Calculated properties

crystal & symmetry & system & method & remark & result \\
\hline
As substituting for Si at the tetragonal MoSi$_2$(110)/N-terminated WC-type TaN(0001) coincidence interface & - & one solute atom per 0.71 nm², matched at 4:9 surface cells, rotated by 0.1°, TaN strained by 2.8% and 2.5% & r2SCAN & this method missed its lab check; an idealized interface, with no sites tried inside the TaN; the host has moments that may be an artifact; the fracture surfaces are metastable & Rice-Wang ΔW$_{sep}$ per solute, solute retained on the cleaved MoSi$_2$ surface (< 0 embrittling) -1.36 eV; ΔW$_{sep}$ (solute on the MoSi$_2$ fracture surface) -0.31 J m-2 \\
amorphous Ga-Zn oxide (Ga:Zn = 1:1) & - & O atom (bonded to 1 Ga and 2 Zn; 3.32 Å from the defect) at interstitial H (charge -1; as a hydroxyl; nearest metals Zn at 2.2 Å, Zn at 2.3 Å, Zn at 2.4 Å, Zn at 2.5 Å and Zn at 2.8 Å) & HSE06 on r2SCAN geometries & such values missed their lab check; a learned potential made the glass; metals trap two of the electrons; includes a lasting rearrangement of the glass & C_Q (e²qQ/h) of ¹⁷O 5.20 MHz \\
InAlP$_2$ & #115 & potassium in an interstitial position (K$_{\mathrm{i}}$) & HSE06 & this charge state isn't settled & nearest-neighbour distance d$_{NN}$ of K (neighbour: P), charge -1 2.84 Å \\
α-cristobalite SiO$_2$(101) surface with 4.9 single silanol groups per nm² & - & band of the O-H stretch of weakly hydrogen-bonded OH bonded to Si (the 3rd highest in wavenumber of 3 such; one mode per cell) at the reacting site after the step O-H* + HfI4 → O-HfI3* + HI, 1.6 nm² cell & rev-vdW-DF2 & not checked against measurements; the product may have lower forms & IR intensity per cell with the field normal to the surface 130 km/mol \\
GaN (gallium(III) nitride) & - & antisite nitrogen on the gallium sublattice (N$_{\mathrm{Ga}}$), charge -2, spin 1, about C1 symmetry & r2SCAN on HSE06 geometries & such values missed their lab check; the state is in doubt; the ground state is unsure; not corrected for spin contamination & ZFS parameter D (spin-spin only) 22024 MHz; spin-spin ZFS parameter abs(E$_{SS}$) 756 MHz \\
GeSe glass & - & reaction Ge-Se + HCl → Ge-Cl + H-Se of one molecule with one Ge-Se bond, at one 2.4 Å bond picked as typical, with the attacked Ge bonded to 2 Se and 2 Ge, and the leaving Se to 2 Ge at an angle of 96° to the bond & r2SCAN on r2SCAN+rVV10 geometries & not checked against measurements; a learned potential made the glass & E(pre-reaction complex) − E(empty glass) − E(free molecule) 0.33 eV \\
amorphous ternary oxide containing indium and zinc in a mole ratio of 2 to 1 & - & Zn atom (bonded to 4 O; 3.96 Å from the defect) at an O vacancy holding one H (charge -1; as H on metal; the missing O was bonded to 2 In and 1 Zn; nearest metals In at 1.4 Å, In at 2.0 Å, Zn at 3.1 Å, Zn at 3.2 Å and In at 3.7 Å) & LAK on r2SCAN geometries & such values missed their lab check; a learned potential made the glass; metals trap two of the electrons, and in HSE06 such forms are almost never as stable as charge +1; includes a lasting rearrangement of the glass & QCC C_Q for Zn-67 33.3 MHz \\
Co interstitial in a-Zr$_2$Al$_2$O$_7$ & - & charge -1, Fermi level at mid-gap, mean over cells' lowest sites & PBEsol on r2SCAN geometries & not checked against measurements; a learned potential made the glass; this method may prefer other sites & solution energy referenced to bulk Co 3.77 eV; E$_{sol}$ vs. isolated Co atom -2.06 eV \\
reaction Ni(CH2CHCH2)(Cp)* + H* → Ni(CH2CHCH2)* + CpH* on Ni-terminated δ-Ni2Si(100) (axes b < a < c) precovered with 7.6 H per nm² & - & 1.05 nm² cell & optB88-vdW//rev-vdW-DF2 & the same calculation in rev-vdW-DF2 missed its lab check on clean surfaces' barriers; the layer rearranges into a higher form than its reference, and a lower one may exist; an adsorbate's ring lies on the surface, and has nearly left its metal; the barrier may be too low, as DFT didn't follow the whole path; DFT didn't follow the whole path & activation energy relative to the separately adsorbed reactants 0.56 eV \\
NbN (niobium mononitride) & #225 & under a constant hydrostatic pressure of 4 GPa, in tension along [111], other stresses relaxed, stress and strain counted from the hydrostatic state & r2SCAN & in r2SCAN the structure is unstable, or nearly so, even before it's strained & length of the most stretched Nb–N bond at 57.5% tensile strain 2.572 Å; length of the most stretched Nb–N bond at 60% tensile strain 2.595 Å \\
water attack on cluster-modeled InN (InF$_2$(H$_2$O)-NHIn(OH)$_2$(H$_2$O)) with In-N bond rupture in aqueous solution & - & 3 further explicit waters, in pure water, hydrolysis & B3LYP-D4/C-PCM & this method missed its lab check; the metal has fewer neighbors than in many solids, so may react far more easily than its film; the metal may hold too few waters; ωB97M-V's barriers on metals are below measured ones; forms with a further bridge, which can be much lower, were left out & Gibbs free energy at 25 °C of the upper point relative to the lower point (points taken from the ωB97M-V barrier) 66.9 kJ/mol \\
bare Rh(111) & - & band of the rock of CH3 bonded to O (2 modes per cell) at the reacting site before the step OMe* → O* + CH3* (earlier: OMe is adsorbed alone), 1.0 nm² cell & rev-vdW-DF2 & such values missed their lab check in r2SCAN+rVV10 & intensity-weighted average harmonic wavenumber 1115 cm⁻¹ \\
Sb_3 on F-terminated TiN(111), F filling every site of the next N layer & - & lowest form found, unreacted with the surface & RPBE & the same calculation in r2SCAN+rVV10 missed its lab check; rests on an intact structure that is metastable against reacting with the surface; an idealized termination & cluster binding energy per atom vs. separated adatoms on the surface (positive = bound) 1.64 eV; ΔE for detaching one adatom to infinite separation on the surface 2.08 eV \\
amorphous As2Se3 & - & one NO molecule, at one cell's lowest site, centred 2.7 Å from the nearest atom of the undisturbed glass, closest contact N to Se 2.91 Å & rev-vdW-DF2 on r2SCAN+rVV10 geometries & not checked against measurements; a learned potential made the glass; the search can miss sites where the gas takes an electron or reacts & E(host + dissolved gas) − E(host) − E(free gas) -0.32 eV \\
SiH$_2$Cl$_2$* → SiH$_2$Cl* + Cl* on the Si-terminated MnP-type RhSi(011) surface (b < a < c setting) with 12.6 Si nm⁻² preadsorbed & - & 1.58 nm² cell & optB88-vdW//rev-vdW-DF2 & the same calculation in rev-vdW-DF2 missed its lab check on clean surfaces' barriers; the search may have missed a lower arrangement of the layer & activation barrier relative to the adsorbed reactant 0.55 eV; energy of the activated complex relative to the reactant in the gas phase 0.04 eV \\
h-boron nitride & #194 & beryllium–beryllium complex (Be$_{\mathrm{B}}$–Be$_{\mathrm{B}}$), at the measured lattice, charge +1, spin 3/2, about C1 symmetry, nucleus: Be with 4 N at 1.62 to 1.95 Å, part of the defect, 1.62 Å from the atom with the most spin & HSE06 & - & l = 1 component of the spin population in the atom's PAW sphere -0.010 electrons \\
tetragonal P42/nmc Hf$_{0.5}$Zr$_{0.5}$O$_2$ with Ba and Ta substituting 3.12% and 6.25% of the cations, respectively & - & stress-free, one quasi-random Zr15Hf14Ta2BaO64 cell & r2SCAN & the same calculation in r2SCAN+rVV10 missed its lab check; the tetragonal cell is distorted, and is tetragonal only on average & ⟨ε^S⟩, static relative permittivity 40.7; ε$_{min}$^S (static, smallest principal value) 19.3; middle principal static relative permittivity at fixed strain 44.6; largest principal static ε$_r$ at constant strain 58.2 \\
antipolar Pbca phase of HfO$_2$ with Ba substituted on 6.25% of the cation sites and 3.12% of the O sites vacant for charge compensation & - & clamped to the polar phase's (001) plane at 0% biaxial strain, in its own lowest orientation, one quasi-random Hf30Ba2O62 cell & PBEsol & not checked against measurements & relative energy with respect to the ferroelectric Pca2_1 film -23.2 meV per formula unit \\
CH$_3$CHOH adsorbate on Mo(110) precovered with ethylcyclopentadienyl at an areal density of 2.3 nm⁻² & - & 1.75 nm² cell & optB88-vdW//rev-vdW-DF2 & the same calculation in rev-vdW-DF2 missed its lab check on clean surfaces & formation energy referenced to gas-phase CH$_4$, H$_2$O and H$_2$ 1.19 eV \\
gaseous CH3N(CH3)SiH2GeH3 & - & - & ωB97X-D3(BJ) & - & dipole moment 1.23 D \\
B at the Rh(111)/Ti(0001) coincidence interface & - & one solute atom per 1.00 nm², matched at 16:13 surface cells, rotated by 13.9°, Ti strained by 1.6% and 1.6% & RPBE & not checked against measurements; an idealized interface, with no sites tried inside the Ti; a lower structure may exist & E$_{seg}$,min (from a bulk Rh interstitial site, negative if bound) -0.21 eV \\
zinc-blende GaAs & F-43m & Zr on Ga's site, net spin 0 μB at charge +1 and 1 μB at charge 0 & HISS & such values missed their lab check & Franck–Condon relaxation energy in charge state +1 after a vertical transition from charge state 0 0.10 eV; dimensionless Huang–Rhys coupling constant S for the defect relaxing in charge state +1 from its charge 0 geometry 4.9; energy of the effective phonon mode at charge +1, 1D configuration coordinate for the +1/0 transition 20 meV; Franck–Condon relaxation energy in charge state 0 after a vertical transition from charge state +1 0.10 eV; dimensionless Huang–Rhys coupling constant S for the defect relaxing in charge state 0 from its charge +1 geometry 4.8; energy of the effective phonon mode at charge 0, 1D configuration coordinate for the +1/0 transition 20 meV \\
Ta-N bond rupture in aqueous solution for the cluster TaO(OH)$_2$-NHTaO(OH)$_2$ (model of the oxidized Ta nitride surface) attacked by HO$_2$⁻ with its O-O bond left intact & - & 3 further explicit waters, etchant at 1 mol/L, a path on which the metal first binds the new group & PBE0-D3(BJ)/SMD//B3LYP-D4 & this method missed its lab check; the metal has fewer neighbors than in many solids, so may react far more easily than its film; the metal may hold too few waters; ωB97M-V's barriers on metals are below measured ones; forms with a further bridge, which can be much lower, were left out & overall free-energy barrier ΔG‡ (25 °C, largest climb from the reactants or any earlier minimum) 64.8 kJ/mol; log10 of the Eyring rate constant per bond (s⁻¹) at 25 °C and 1 M etchant 1.4 \\
bare a-HfO$_2$ surface & - & C atom (in C5H7O2; bonded to H and 2 C) of reacted acetylacetone (enol) (split into C5H7O2 (on Hf) and H (on O)), coverage 0.84 per nm² & PBEsol ΔSCF on r2SCAN+rVV10 geometries & its lab check passed, but had no case like this; one small patch, and a learned potential made the glass; other products may be lower & C 1s core ionization energy (relative to the vacuum level of the surface with no adsorbate, calibrated using one experimental peak) 290.37 eV \\
gas-phase oxidative addition IrCp + H2O → IrHCp(OH) & - & - & r2SCAN-D4//ωB97X-D3(BJ) & the same calculation in ωB97M-V missed its lab check on activation energies; strong spin-orbit coupling is left out & activation enthalpy at 298 K relative to the separated reactants on the triplet surface -64.4 kJ/mol \\
near-interface Ge dangling bond (Ge_3 back-bonds) with added NH$_2$, GeO$_2$ on Ge(001) & - & 1.4 Å into the Ge from interface 2 & HSE06 & one site in one model; the passivant also bonds to other atoms; its depth differs with its charge & total spin moment in charge state 0 0.00 Bohr magnetons \\
Ta$_5$N$_6$ & #193 & diffusion of interstitial sodium & optB86b-vdW on r2SCAN geometries & not checked against measurements; a lower path may be missing; may be a little too low, as the path may rely on the cell's periodic images & E$_m$ in the (001) plane 5.06 eV; upper bound on the barrier to 3D long-range migration, E$_m$ 8.46 eV; formation energy of the highest transition state for Na migration, referenced to bulk Na 5.43 eV \\
amorphous oxide with a metal composition of In:Ga:Zn = 2:1:3 & - & In atom (with a share of the trapped electrons; neighbours O at 2.10, 2.30, 2.30, 2.39 and 2.43 Å; nearest metal In at 2.73 Å; 1.76 Å from the defect) at an O vacancy with one H 2.2 Å away (charge -1; as H on metal; the missing O was bonded to 1 Ga and 2 Zn; the metals nearest to the vacant site are In at 1.6 Å, In at 1.8 Å, Ga at 2.5 Å, Zn at 2.6 Å and Zn at 3.2 Å) & HSE06 ΔSCF on r2SCAN geometries & not checked against measurements; a learned potential made the glass; the structure isn't a minimum in HSE06; metals trap two of the electrons, and in HSE06 such forms are almost never as stable as charge +1; includes a lasting rearrangement of the glass; without the cell's charged background, about 0.2 eV higher per unit of positive charge & In 3d BE shift vs. mean In BE of the defect-free film -0.25 eV \\
oxygen vacancy with an added chlorine atom near the interface of Al$_2$O$_3$ deposited on Al$_{0.25}$Ga$_{0.75}$N(0001) & - & 0.8 Å into the amorphous Al2O3 from interface 1, the Ga face, (0001), of Al0.25Ga0.75N against Al2O3 & r2SCAN & one site in one model; not checked against measurements & detachment energy of chlorine as a free atom, with the charge state staying at +1 2.99 eV; E$_{bind}$(Cl) (isolated-atom reference, exothermic positive, E$_F$ = E$_{CBM}$ of Al$_{0.25}$Ga$_{0.75}$N) 1.84 eV \\
the gas-phase oxidative addition Ru(dmbd)(CO)2 + HBr → RuH(dmbd)Br(CO)2 & - & dmbd: 2,3-dimethylbutadiene & PW6B95-D3(BJ)//ωB97X-D3(BJ) & the same calculation in ωB97M-V missed its lab check on transition metals' reaction enthalpies; the path may end in a higher isomer of the product & molar reaction enthalpy Δ$_r$H at T = 298 K -102.5 kJ/mol \\
pristine copper (111) substrate & - & Zn atom (bonded to 3 Cu of the surface) of the adsorbed product of the step ZnEt* → Zn* + Et* (earlier: ZnEt2 dissociates at its bond to Et), coverage 1.14 per nm² & RPBE ΔSCF on r2SCAN+rVV10 geometries & its lab check passed, but had no case like this; its calibration, in a metal, may not carry over; the product may have lower forms & Zn 2p3/2 binding energy (referenced to the Fermi level, calibrated to one measured line) 1021.51 eV \\
one Au adatom on 6% biaxially tensile-strained free-standing monolayer 1H-MoS$_2$ with two S vacancies, one on each face, as near as they can be & - & where it lands & r2SCAN+rVV10 & - & net Bader charge of Au -0.40 e; atomic moment of gold by Hirshfeld analysis 0.02 Bohr magnetons; net spin moment 1 Bohr magnetons; distance of closest approach between Au and Mo atoms 2.71 Å \\